Calculated properties

Formula  Symmetry  System  Functional  Hi donor level below the CBM [eV]  Acceptor energy level EA measured from the top of the valence band [eV]  Depth of the defect's deepest level from the nearer band edge [eV]
Li₃IrF₆  R3, #146  H at an interstitial site  r2SCAN, against HSE06's band edges  2.82  2.05  2.05
NaAlS2  R-3m  interstitial H  r2SCAN, against HSE06's band edges  0.76  2.79  0.76